Ir thermal ALD on Ir(211) with Ir(CH2CHCH2)3 as the precursor and CH3OH as the co-reactant, doses: 10 Pa for 2 s then 100 Pa for 10 s, with 5 s purges; a mean-field microkinetic model on rev-vdW-DF2 (worse than guessing on published processes) (remark: this model missed its lab check; every site acts as a step edge in the model; the precursor already loosens a ligand as it lands; the model has no sink for the precursor's carbon, so any that stays limits growth; by-products leave only because the model's crowding weakens their binding; unlimited, CVD-like growth from an endless supply of gas, with solid C favoured); net per-cycle Ir growth at 300 °C 2.8 atoms/nm²; net per-cycle Ir growth at 400 °C 66 atoms/nm²